First-principles data

Y3InN2 [P63/mmc]
functional: HSE06
calculated E$_{gap}$ with SO coupling: 0.00 eV